Computed values

When trigonal BaHfNb2O8 (P-3m1, no. 164) is calculated with r2SCAN, the incompressibility is 66 GPa.